Calculated properties

Within DFT-PBEsol, InGa2Al2P2As3 (space group Pm) is found to have a mass density of 4.347 g/cc, a mean NN distance of 2.415 Å, a cell length a of 6.936 Å, a unit-cell parameter b of 4.013 Å, a cell length c of 16.49 Å and an angle between the a and c axes of the conventional cell of 98.02 deg. AlGaSb2 (space group P-4m2) was studied in DFT-PBE, where its Voigt–Reuss–Hill shear modulus equals 29.04 GPa, its VRH Young's modulus equals 72.36 GPa, its mixing energy relative to GaSb and AlSb in the F-43m structure equals 3.686 meV atom⁻¹, its Poisson's ratio (Voigt–Reuss–Hill average) equals 0.246, its longitudinal acoustic velocity (polycrystalline average) equals 4.287 km/s and its polycrystalline shear wave velocity equals 2.489 km/s. NbMoAs2(10-10) surface (space group P-3m1) (5.8 Å slab) was studied in DFT-PBE, where its specific surface energy equals 1.18 J/m². Within DFT-PBE, a 2D sheet of Si2Ge2H (fluorine replacing the outermost hydrogen) is found to have an E_vac − E_VBM of 7.17 eV. Within DFT-PBE, Nb4C2PS (space group P-6m2) is found to have a bulk modulus B of 207 GPa. Within optB88-vdW, a substitutional Ni impurity at the Ag site (Ni(Ag)) in rock salt AgCl (space group Fm-3m) (1/16 substitution) (remark: doubtful: it includes the strain energy of another functional's geometry) is found to have a substitutional energy of 1.37 eV. The (0001) surface of beta-Si3N4 (space group P63/m) (7.3 Å film) was studied in DFT-HSE06, where its E_vac − E_VBM equals 6.63 eV. ordered Mg0.75Zn0.25O(110) surface (space group P4/mmm) (10.7 Å slab) was studied in DFT-PBE, where its mean NN distance equals 2.117 Å, its z_max − z_min of the slab's atomic positions equals 8.733 Å and its minimum interatomic distance equals 2.093 Å. Mn2Sb(100) surface (space group P4/nmm) (3.9 Å slab) was studied in RPBE (remark: not the ground state), where its mean density of states in a window of roughly ±0.2 eV centred on E_F equals 0.911 states/eV per atom, its spin polarization near E_F equals -17.97 % and its largest local magnetic moment (spin contribution) equals 3.563 Bohr magnetons. AgLiCs2Cl4 (space group P4mm) was studied in DFT-PBEsol, where its m_e* equals 0.38 m₀. Within DFT-PBEsol, neutral antisite C on the Ge sublattice (C(Ge)) in Si2CGe (space group P-4m2) (32-atom simulation cell) is found to have an average outward relaxation of the first-neighbor shell around the defect of -0.352 Å and a greatest distance moved by any host atom of 0.355 Å. ordered In0.5Al0.5N(110) surface (space group I-42d) (10.0 Å slab) was studied in DFT-r2SCAN, where its EA equals 4.13 eV.